{"compound": "amorphous In-Ga-Zn oxide (In:Ga:Zn = 5:1:3)", "system": "In atom (bonded to 6 O at 2.08 to 2.47 Å), defect-free, quenched sample 1", "method": "LAK on r2SCAN geometries", "remark": "such values missed their lab check, which had only other elements; a learned potential made the glass", "¹¹⁵In nuclear quadrupole coupling constant (C_Q) [MHz]": 224}
{"compound": "surface reaction NH2* → NH* + H* on the Si-terminated PtSi(011) surface (axes b < a < c)", "method": "harmonic transition-state theory on rev-vdW-DF2", "remark": "this method missed its lab check on barriers", "log10 of the forward rate coefficient in s⁻¹ at 200 °C": -5.8, "log10 of the forward rate coefficient in s⁻¹ at 300 °C": -2.6, "log10 of the forward rate coefficient in s⁻¹ at 400 °C": -0.3}
{"compound": "β-Si3N4(0001), surface coverage 6.0 NH2 nm⁻² and 6.0 NH nm⁻²", "system": "reaction N-BCl2* + N2H4 → N-BCl(NHNH2)* + HCl (co-reactant's ligand exchange; following N-H* + BCl3 → N-BCl2* + HCl; the grafted B is bonded to one NH of the surface), 1.50 nm² simulation cell", "method": "transition-state theory on RPBE//r2SCAN+rVV10", "remark": "r2SCAN+rVV10 missed its lab check on barriers; the products lie above the transition state", "lg(k/s⁻¹), adsorbed state → TS, at 400 °C": 8.3}
{"compound": "amorphous HfO2 surface bearing 6.7 OH groups per nm²", "system": "reaction O-H* + Hf(NEtMe)4 → O-Hf(NEtMe)3* + HNEtMe (Hf(NEtMe)4 = tetrakis(ethylmethylamido)hafnium) at a full inhibitor layer of (dimethylamino)trimethylsilane (bound by SiMe3(NMe2) + H* → SiC3H9* + C2H7N; 2.5 per nm²), less one molecule per cell,, 1.19 nm² supercell, gas pressure 10 Pa", "method": "transition-state theory on ωB97M-V//r2SCAN+rVV10", "remark": "not checked against measurements; crowded by its periodic images; one patch of a glass that a learned potential made; the top may be a constrained point on the way into the layer; with estimated vibrations", "Arrhenius activation energy referenced to the adsorbed state at 250 °C [eV]": 0.45, "log k (base 10, k in s⁻¹) for the surface reaction from the adsorbed state at 250 °C": 3.7}